Compound	Space group	Case	Functional	Remark	Ionization energy [eV]	expt.
HgSeTeZn	P3m1, no. 156	(11$\bar{2}$0) surface plane, film 6.4 angstroms in thickness	HSE06	-	5.89	-
HfZrSe4	C2/m	sheet, 2 layers	r2SCAN+rVV10	-	5.81	-
α-quartz O$_2$Si	P3$_2$21, no. 154	(0001) surface plane, film 5.5 angstroms in thickness	LDA	-	8.56	O2Si (amorphous): ionisation energy 9.4 eV
2H-CSi	P6$_3$mc, no. 186	(10$\bar{1}$0) surface plane, 10.7 Å thick hydrogen-passivated film	r2SCAN	-	5.13	-
MoSeTe	-	sheet	r2SCAN+rVV10	doubtful	5.76	-
Ga$_6$Se$_5$Te	Cm, no. 8	2D form, layer count 2	PBE+D3(BJ)	doubtful	5.19	-
H2ZnO2	P-3m1	sheet, 3 layers	PBEsol+D3(BJ)+U	-	4.01	-
AlAs$_5$Ga$_4$	Cm, no. 8	(010) surface plane, film 6.1 angstroms in thickness	AM05	-	4.98	-
LaO$_3$Y	P$\bar{3}$m1, no. 164	(11$\bar{2}$0) surface plane, film 3.8 angstroms in thickness	PBEsol	-	4.39	-
rocksalt BaSe	Fm$\bar{3}$m, no. 225	(001) surface plane, film 10.0 angstroms in thickness	PBE0@PBE	-	5.22	BaSe (cubic, Fm-3m): ionisation energy 4.7 eV (298 K, photoelectric threshold)
hexagonal diamond Sn	P6$_3$/mmc, no. 194	(0001) surface plane, 11.4 Å thick hydrogen-passivated film	r2SCAN	-	4.58	-
γ-AlLiO$_2$	-	(001) surface plane, film 6.3 angstroms in thickness	HSE06@PBE	-	7.67	-
beta-AlGaO$_3$	-	(100) surface plane, film 11.8 angstroms in thickness	PBEsol	-	7.18	-
Bi$_3$SbSe$_2$Te$_4$	Pm, no. 6	2D form, 1L	HSE06@PBE	doubtful	5.44	-
AlN	-	2D form	r2SCAN	-	5.55	-
CrPS$_4$	C2/m, no. 12	2D form, 1L	HSE06	-	6.62	-
C$_2$SiTi	P6$_3$mc, no. 186	(10$\bar{1}$0) surface plane, film 14.0 angstroms in thickness	PBE	-	4.80	-
2H-I$_2$Pb	P$\bar{3}$m1, no. 164	2D form, 1L	r2SCAN+D3(BJ)	-	6.65	-
rocksalt SnTe	Fm$\bar{3}$m, no. 225	(001) surface plane, film 18.9 angstroms in thickness	PBE	-	4.13	-
Sc4AlGaN6	C2/m	(010) surface, 9.2 Å film	PBEsol	-	3.51	-
Cs$_2$I$_6$Sn double perovskite	-	(111) surface plane, film 6.7 angstroms in thickness	PBEsol	-	5.69	Cs2I6Sn (Fm-3m): ionisation energy 5.92 eV (approximate value, X-ray photoelectron spectroscopy)
Al$_2$GaInP$_4$	P3m1, no. 156	(11$\bar{2}$0) surface plane, film 5.9 angstroms in thickness	SCAN	-	5.89	-
AlGa$_2$In$_2$P$_5$	R3m, no. 160	(11$\bar{2}$0) surface plane, film 4.0 angstroms in thickness	LDA	-	5.62	-
InAlN2	R3m	(11-20) surface, 6.6 Å film	r2SCAN	-	5.39	-
wurtzite GaP	P63mc	(10-10) surface, 6.7 Å film	PBE0@PBE	-	6.13	GaP (F-43m): ionisation energy 6 eV (approximate)
cubic diamond (C)	-	(111) surface plane, 10.3 Å thick hydrogen-passivated film	RPBE	-	3.49	-
monoclinic HfO$_2$	P2$_1$/c, no. 14	(010) surface plane, film 7.7 angstroms in thickness	PBEsol	-	3.72	-
MoS$_3$Se$_3$W$_2$	Cm, no. 8	2D form, 1L	r2SCAN+D3(BJ)	doubtful	5.53	-
LaO$_4$Sb	Pbcn, no. 60	(100) surface plane, film 8.1 angstroms in thickness	PBE+D3	-	6.44	-
BaS$_2$Sn	-	thin (010)-oriented layer, slab thickness of about 12 Å	r2SCAN+rVV10	-	3.89	-
β-InSe	P6$_3$/mmc, no. 194	2D form, 1L	HSE06@PBE	-	6.45	-
Si$_3$Sn	P3m1, no. 156	(11$\bar{2}$0) surface plane, 6.0 Å thick hydrogen-passivated film	PBEsol	-	5.10	-